Calculated properties

## H-covered Si(110) with one adatom bound to each topmost Si, etch step (*Si)(*SiH)SiF2 + HF(g) + H2O(g) → (*SiH)SiF3 + *SiH + H2O(g) (HF breaking the Si-Si back bond, with H2O as the proton's relay; once the site has reacted with 1 HF), 1.25 nm² supercell
HSE06-D3(BJ)//r²SCAN+rVV10 results
remark: r2SCAN+rVV10 missed its lab check on barriers
activation barrier (from the adsorbed state): 0.87 eV
transition-state energy (relative to the separated reactants): 0.06 eV
reverse barrier (from the adsorbed products): 1.81 eV
overall barrier (largest rise from any state to a later one, desorption included): 0.87 eV

## amorphous SiO2 with 4.1 OH per nm², reaction O-H* + EtI → O-C2H5* + HI (EtI = iodoethane), 1.45 nm² cell
rev-vdW-DF2//r²SCAN+rVV10 results
remark: r2SCAN+rVV10 missed its lab check on barriers; one patch of a glass that a learned potential made; the slab has a lower form
activation barrier (from the adsorbed state): 1.96 eV
transition-state energy (relative to the separated reactants): 1.24 eV

## hydroxylated α-Al₂O₃(0001) with 15.3 bridging OH/nm², reaction O-AlMe2* + H2O → O-AlMe(OH)* + CH4 (co-reactant's ligand exchange; following O-H* + AlMe3 → O-AlMe2* + CH4; the grafted Al is bonded to one O and one OH of the surface), surface cell area 1.37 nm²
r²SCAN+rVV10 results
remark: this method missed its lab check on barriers
activation barrier (from the adsorbed state): 0.51 eV
transition-state energy (relative to the separated reactants): -0.20 eV
reverse barrier (from the adsorbed products): 1.59 eV

## a-Si₃N₄ with 4.3 NH₂/nm² and 4.3 NH/nm², reaction N-H* + Si3H8 → N-SiH2(SiH3)* + SiH4, 1.16 nm² surface unit cell
ωB97M-V//r²SCAN+rVV10 results
remark: r2SCAN+rVV10 missed its lab check on barriers; its edge-sharing tetrahedra may be unusually reactive; one patch of a glass that a learned potential made; other bonds change too; the saddle may be that of another motion; the slab has a lower form
activation barrier (from the adsorbed state): 1.27 eV
transition-state energy (relative to the separated reactants): 0.56 eV

## Mo(110) at a terrace loading of 8.0 F/nm², etch step *MoOF3 + *F → MoOF4(g) (the Mo is an adatom, and takes F from the terrace), surface unit cell of 1.12 nm²
RPBE//r²SCAN+rVV10 results
remark: not checked against measurements; a higher saddle may lie on the way; the reference surface isn't in its lowest form
activation barrier: 1.02 eV
reverse barrier (from the adsorbed products): 0.72 eV
overall barrier (largest rise from any state to a later one, desorption included): 1.32 eV

## H-passivated GaN(0001̄), reaction GaCH3(g) + H* → GaH(CH3)* (insertion in a surface bond) at a surface N atom, H coverage of 3/4 monolayer, surface supercell of 1.05 nm²
RPBE//r²SCAN+rVV10 results
remark: not checked against measurements
activation barrier (from the adsorbed state): 1.07 eV
transition-state energy (relative to the separated reactants): 0.60 eV
reverse barrier: 1.17 eV

## hydroxylated monoclinic ZrO2(-111), with 4.5 bridging OH per nm², reaction O-H* + HfCp(NMe2)3 → O-Hf(C5H5)(NMe2)2* + HNMe2 (HfCp(NMe2)3 = (cyclopentadienyl)tris(dimethylamido)hafnium), 1.33 nm² cell
ωB97M-V//r²SCAN+rVV10 results
remark: r2SCAN+rVV10 missed its lab check on barriers; a lower, reacted state exists; includes a rearrangement of the surface
activation barrier (from the adsorbed state): 0.19 eV

## strained Si₀.₇₅Ge₀.₂₅(001)-(2×1):H, lattice-matched in plane to Si (strain −1.0%), reaction H* + H* → H2(g) (recombinative desorption) at neighbouring atoms of two dimers in one row (Si-H and Ge-H), surface cell area 2.36 nm²
RPBE//r²SCAN+rVV10 results
remark: r2SCAN+rVV10 missed its lab check on barriers; one random arrangement of the alloy
activation barrier: 1.78 eV
reverse barrier (from the adsorbed products): -0.01 eV
overall barrier (largest rise from any state to a later one, desorption included): 1.79 eV